Simulation summary

CsCl-type RuAl | TPSS | D(E) averaged from about 0.4 eV below to about 0.4 eV above EF 0.728 states/eV per atom
Si2GeSn [R3m], (11-20) surface, 4.1 Å film, hydrogen-capped | GGA-PBEsol | distance between the slab's top and bottom atomic planes, not counting H 2.107 Å | closest contact distance among atoms other than hydrogen 2.338 Å
NaAu2 [Fd-3m], Pt replacing Au, 6.25% Pt | GGA-PBE (remark: doubtful) | D(E) averaged from about 0.4 eV below to about 0.4 eV above EF 0.269 states/eV per atom
Pb2SnBr2I4 [P3m1], neutral missing Pb atom (next to 3 Br and 3 I), 36-atom cell, from the pure elements | PET-OMat-S+D3(BJ) (machine-learned potential) | defect formation energy 3.45 eV
Sn2S3Se [Ima2], Ga substituting for Sn (next to 4 S and 2 Se), 1 in 8 | HSE | calculated widest DOS gap near the Fermi level EF 0.362 eV | calculated energy of the lowest unoccupied state relative to the highest occupied state 0.000 eV
CoCuSn2 [P-3m1], (10-10) slab, 10.3 Å film | GGA-PBE | workfunction 4.21 eV
ScTaGa2Si2 [C2], (100) slab, 4.5 Å film | GGA-PBE | mean nearest-neighbor separation 2.623 Å | slab thickness d between the centres of the outermost atoms 3.096 Å | shortest interatomic distance 2.577 Å
WSeTe [P63mc], nanosheet, 1 layer | LDA | calculated VBM–CBM gap 1.48 eV
GaTeCl [Pnnm], nanosheet, 2 layers | r2SCAN+D3(BJ)-ATM | cleavage energy Ecl 0.21 J m-2
Ba6N2AsP [Fm-3m] | vdW-DF-cx | max. Γ phonon freq. (computed cell) 389.1 cm^-1
In2Al3As5 [Cm], neutral In vacancy, 30-atom cell, from the pure elements | PBEsol+D3(BJ) (remark: doubtful: it includes the strain energy of another functional's geometry) | defect formation energy 3.61 eV
La2LuAlO6 [C2/m] | GGA-PBEsol (remark: doubtful: the cell and its end members may not have kept one structure) | enthalpy of mixing ΔH_mix from the Imma end members LaAlO3 and LaLuO3 39.26 meV/atom
rock-salt HfN [Fm-3m], (001) slab, 6.8 Å film | optB88-vdW | D(E) averaged from about 0.2 eV below to about 0.2 eV above EF 0.304 states/eV per atom
GeS [R3m], Sb substituting for Ge, 25% Sb | GGA-PBEsol | unit-cell edge length a 3.624 Å | cell parameter along the c axis 10.79 Å | mean dopant-site bond length (CN = 6) 2.760 Å | per-atom volume change ΔV/V0 6.518 %
spinel CdCr2Se4 [Fd-3m], neutral Se interstitial, 28-atom cell | GGA-PBEsol (remark: doubtful: the moment doesn't fit the electron count, so bands are partly filled on this k-mesh) | cell spin magnetic moment 23.89 μ_B | maximum local spin moment 2.985 μ_B
NbWS2Se2 [P-6m2], neutral missing W atom, 24-atom cell | LDA | D(E) averaged from about 0.4 eV below to about 0.4 eV above EF 0.748 states/eV per atom